At the ωB97M-V/SMD//B3LYP-D4 level, the aqueous cleavage of the In-O bond of In(OH)2(H2O)-OZn(OH)(H2O)2 (a cluster model of an oxide of In, Ga, Zn or Sn, such as IGZO or ITO) by oxalic acid (3 further explicit waters, etchant at 1 mol/L, a path on which the metal first binds the new group) (remark: this method missed its lab check; the change with temperature is unreliable; the metal has fewer neighbors than in many solids, so may react far more easily than its film; the metal may hold too few waters; ωB97M-V's barriers on metals are below measured ones; forms with a further bridge, which can be much lower, were left out) shows a Gibbs energy barrier at 80 °C (largest rise from the reactants or any minimum reached first) of 51.4 kJ/mol and a log10 of the Eyring rate per bond in s⁻¹ (80 °C, 1 mol/L of etchant) of 5.3.